ωB97M-V/C-PCM//B3LYP-D4 run on the aqueous oxidation of the Si-Si bond of SiH-Si at a corner of a ten-atom cage cut from silicon and capped with H, as on a (111) face (a cluster model of silicon) by HO2⁻, 3 further explicit waters, etchant at 1 mol/L, multistep oxidation (remark: this method missed its lab check) finished: Gibbs energy barrier at 25 °C (largest rise from the reactants or any minimum reached first) = 40.8 kJ/mol, log10 of the Eyring rate per bond in s⁻¹ (25 °C, 1 mol/L of etchant) = 5.6
PBEsol run on wurtzite Al0.75Sc0.25N with Zr on 6.25% of the cation sites and compensating vacancies on 2.08% of the cation sites, (0001) film at +3% biaxial strain, one quasi-random Al32Sc12Zr3N48 cell (remark: not checked against measurements) finished: lattice constant a = 3.382 Å, lattice constant c = 4.673 Å
r2SCAN with a full core hole run on non-crystalline In–Ga–Zn oxide with [In]:[Ga]:[Zn] = 4:2:3, mean spectrum of 8 random O atoms, defect-free, quenched sample 2, 1 eV broadening, energy scale calibrated to ZnO's measured peak (remark: such values missed their lab check; a learned potential made the glass) finished: onset of the O K-edge absorption (where the cross-section reaches 0.25 Mb) = 531.61 eV, centroid of the O K-edge absorption (over 528 to 548 eV) = 538.44 eV, peak energy of the O K-edge absorption (the only peak) = 533.6 eV
HSE06 run on β-CSi, Co substituting for Si (Co_Si), in its lowest form at each charge (remark: the spin is unsure; not checked against measurements) finished: transition level above the valence band top at a hydrostatic volume change of -1.5% (0/-1) = 1.367 eV, transition level above the valence band top at a hydrostatic volume change of +1.5% (0/-1) = 1.255 eV, transition level above the valence band top at -2% biaxial strain in the (001) plane in the most favourable orientation (0/-1) = 1.460 eV, transition level above the valence band top at +2% biaxial strain in the (001) plane in the most favourable orientation (0/-1) = 1.112 eV, transition level above the valence band top at -1% strain under uniaxial stress along [110] in the most favourable orientation (0/-1) = 1.301 eV
ωB97M(2) with measured sublimation enthalpies run on reaction Ru(cod)(CO)3(g) + 22 O3(g) → Ru(s) + 8 CO2(g) + 3 CO(g) + 22 O2(g) + 6 H2O(g), cod: 1,5-cyclooctadiene (remark: the same calculation in ωB97M-V missed its lab check) finished: reaction enthalpy at 298 K = -86.63 eV
r2SCAN+rVV10 run on SiCl4 adsorbed on fluorinated hexagonal La2O3(0001), with 15.0 F per nm², coverage 0.83 per nm², intact (remark: one of several forms of this termination; the surface is metastable, as it has a lower form) finished: shortest bond from adsorbate Cl to surface La = 3.33 Å, largest change in Si-Cl bond length on adsorption = 0.020 Å
r²SCAN run on amorphous InGaZnO₄ with a low mass density of 5.24 g cm⁻³, Ga atom (bonded to 4 O; 3.57 Å from the defect) at an O vacancy holding one H (charge +1; as H on metal; the missing O was bonded to 1 Ga and 2 Zn; nearest metals Ga at 1.6 Å, Zn at 2.0 Å, Zn at 2.1 Å, Zn at 3.4 Å and Ga at 3.6 Å) (remark: such values missed their lab check; a learned potential made the glass; the sign means little, as η is near 1) finished: quadrupole coupling C_Q of ⁷¹Ga = 22.0 MHz, field-gradient asymmetry η = 1
r2SCAN-D4//ωB97X-D3(BJ) run on gaseous Ir(C2H4)2⁺, singlet, cation of: bis(ethylene)iridium (remark: a ground state's spin is unsure; the ion may have a lower form) finished: electronic energy of the triplet relative to the singlet = 0.32 eV